r2SCAN meta-GGA run on CrFe2 [P-3m1] finished: field gradient Vzz (Cr) = -0.30 ×10²¹ V/m², field gradient's asymmetry (Cr) = 0.00, quadrupole coupling size (Cr) = 1.10 MHz, highest NQR line (Cr) = 0.548 MHz, field gradient Vzz (Fe) = -1.22 ×10²¹ V/m², field gradient's asymmetry (Fe) = 0.00
r2SCAN meta-GGA run on VCoRuRh [Pmmm] finished: field gradient Vzz (V) = 0.85 ×10²¹ V/m², field gradient's asymmetry (V) = 0.00, quadrupole coupling size (V) = 1.07 MHz, highest NQR line (V) = 0.230 MHz, field gradient Vzz (Co) = -1.74 ×10²¹ V/m², field gradient's asymmetry (Co) = 0.91